First-principles data

[ωB97M-V/SMD//B3LYP-D4 with no outer waters] the aqueous conversion of [Ba(H2O)9]²⁺ (capped square antiprismatic, singlet) to [Ba(H2O)8]²⁺ (square antiprismatic, singlet), balanced by liquid water (remark: not checked against measurements): standard ΔG at 25 °C = -4.7 kJ/mol
[ωB97M-V/SMD//B3LYP-D4 with no outer waters] aqueous conversion of [Fe(C2H8N2)(OH)(H2O)3]²⁺ (octahedral, sextet, ligand bound by 2 amine N) to [Fe(C2H8N2)(OH)(H2O)2]²⁺ (trigonal bipyramidal, sextet, ligand bound by 2 amine N), balanced by liquid water; ligand, in any protonation state: ethylenediamine (remark: not checked against measurements): standard ΔG at 25 °C = 21.9 kJ/mol
[LC-ωPBE-D3(BJ)/SMD//B3LYP-D4 with no outer waters] aqueous conversion of [Zr(HPO4)(OH)2(H2O)3] (pentagonal bipyramidal, singlet, ligand bound by 2 phosphoryl O, protonated at phosphoryl O) to [Zr(H2PO4)(OH)3(H2O)2] (octahedral, singlet, ligand bound by 1 phosphoryl O, protonated at phosphoryl O ×2), balanced by liquid water; ligand, in any protonation state: phosphate (remark: not checked against measurements): standard ΔG at 25 °C = -2.2 kJ/mol
[LC-ωPBE-D3(BJ)/SMD//B3LYP-D4 with no outer waters] aqueous conversion of [ZnI(H2O)5]⁺ (octahedral, singlet) to [ZnI(H2O)3]⁺ (tetrahedral, singlet), water in the balanced reaction taken as liquid (remark: not checked against measurements): standard ΔG at 25 °C = -9.5 kJ/mol